{"formula": "dangling bond on a Si atom bonded to three Si, with added OH, near the interface of HfSiO4 on Si(001)", "case": "0.6 Å into the Si from interface 2, the lower (001) face of Si against HfSiO4", "xc": "DFT-r2SCAN", "remark": "one site in one model; the site was built around H, so may be tight; a lower structure may be missing; its depth differs with its charge; not checked against measurements", "passivation reaction energy (negative if exothermic) exchanging atoms with O2 molecules and H2 molecules at a Fermi level at mid-gap of Si [eV]": -4.35, "reaction energy ΔE of defect + H2O → passivated defect + 1/2 H2 (Fermi level at Si midgap, negative when exothermic) [eV]": -1.87}
{"formula": "dangling bond on a Ge atom bonded to three Ge, with added OH, near the interface of SiO2 on Ge(001)", "case": "1.0 Å into the Ge from interface 2", "xc": "HISS", "remark": "one site in one model; the site was built around H, so may be tight; a lower structure may be missing; its depth differs with its charge; not checked against measurements", "passivation reaction energy (negative if exothermic) exchanging atoms with O2 molecules and H2 molecules at a Fermi level at mid-gap of Ge [eV]": -3.13, "reaction energy ΔE of defect + H2O → passivated defect + 1/2 H2 (Fermi level at Ge midgap, negative when exothermic) [eV]": -0.38}
{"formula": "an As dangling bond (backed by two Ga) with added OH near the interface of Al2O3 on As-terminated GaAs(001)", "case": "0.7 Å into the GaAs from interface 1, the upper As-terminated (001) face of GaAs against Al2O3", "xc": "HISS", "remark": "one site in one model; the site was built around H, so may be tight; a lower structure may be missing; the passivant doesn't stay bonded at the defect; the defect moves or rebonds away from this site; not checked against measurements", "passivation reaction energy (negative if exothermic) exchanging atoms with O2 molecules and H2 molecules at a Fermi level at mid-gap of GaAs [eV]": -3.80, "passivation energy using H2O, liberating 1/2 H2, negative when exothermic, with EF at gap centre of GaAs [eV]": -1.04}
{"formula": "a Ga dangling bond (backed by three As) with added OH near the interface of HfO2 on GaAs(110)", "case": "0.9 Å into the GaAs from interface 2, the lower (110) face of GaAs against HfO2", "xc": "DFT-HSE06", "remark": "one site in one model; the site was built around H, so may be tight; a lower structure may be missing; the passivant also bonds to other atoms; not checked against measurements", "passivation reaction energy (negative if exothermic) exchanging atoms with O2 molecules and H2 molecules at a Fermi level at mid-gap of GaAs [eV]": -3.50, "passivation energy using H2O, liberating 1/2 H2, negative when exothermic, with EF at gap centre of GaAs [eV]": -0.88}